ωB97M-V/C-PCM//B3LYP-D4 run on the aqueous reaction HOCl + GeH(GeH3)3 → HCl + GeH(GeH3)2(OGeH3), undissociated molecules at 1 mol/L in pure water, no explicit solvent (remark: checked against only a few measurements) finished: Gibbs energy of reaction at 25 °C = -246.4 kJ/mol